DFT results

At the MS-PBEl level, BaCu4Sb2 (space group Cmmm) shows a calculated band gap of 0.00 eV.

According to r2SCAN, calcium thioaluminate (CaAl2S4) (space group Cccm) has a wavenumber of the lowest-lying optical phonon at the Brillouin zone centre (negative if imaginary) of 69.58 1/cm, a mean κ_lat (T = 300 K) of 3.500 W m⁻¹ K⁻¹ and an orientation-averaged phonon thermal conductivity at 300 K for isotopically pure material of 3.528 W m⁻¹ K⁻¹.

According to PET-OMat-S (machine-learned potential), In2GaPSb2 (space group P3m1) has an E_form of -0.12 eV per atom.

According to AM05, AuGaTe2 (space group I-42d) has an elastic constant C44 of 25.48 GPa, a VRH Poisson's ratio of 0.342, a polycrystalline P-wave velocity of 3.333 km s⁻¹, a vt (polycrystal) of 1.635 km s⁻¹ and a Debye characteristic temperature from elastic data of 174.6 K.

According to LDA, YIrRh2C (space group P4/mmm) (remark: doubtful: it includes the strain energy of another functional's geometry) has an E_form of -0.44 eV per atom.

According to LDA, ScAlBi2O6 (space group Cm) has an E_form of -2.38 eV per atom.

At the PBEsol level, TaWB (space group Cmcm) shows an E_form of -0.58 eV per atom.

At the PET-OMAD-S (machine-learned potential) level, WRh2Al (space group P4/mmm) shows a bulk elastic modulus of 238 GPa.

At the HSE06 level, Be3ZnSe4 (space group P-43m) (P = 2.5 GPa) (remark: without LO-TO splitting) shows a maximum zone-center phonon frequency (no LO-TO splitting) of 578 1/cm.

At the HSE06 level, Li3VTe4 (space group P-43m) (remark: doubtful: two programs disagree under PBEsol) shows a volume of 36.0 Å³ per atom.

At the GFN1-xTB (tight binding) level, Ga5In3N8 (space group P3m1) shows a wavenumber of the lowest-lying optical phonon at the Brillouin zone centre (negative if imaginary) of 32.55 1/cm.

At the r2SCAN level, NbCrN (space group P4/nmm) (+1.5% shear strain between [100] and [001]) shows an average nearest-neighbour interatomic distance of 2.074 Å, a shortest bond length from Cr to its first coordination sphere of 2.037 Å and a longest Cr–X distance (X = first-shell neighbor) of 2.037 Å.

According to optB88-vdW, Na2Ga2Se3Te (space group C2) has an average electron effective mass of 0.21 m_0.

According to SCAN, TiMnRhGe (space group F-43m) has an average electron effective mass of 3.26 m_0.

At the HSE06 level, CsPbSb (space group P63mc) shows a calculated minimum direct band gap of 0.846 eV.

According to HSE06, tin monosulfide (SnS) (space group P3m1) (remark: doubtful: it includes the strain energy of another functional's geometry) has an E_form of -0.32 eV per atom. Experimentally, SnS (Pnma) has a formation enthalpy of -100 kJ/mol, or -0.518 eV/atom (298 K).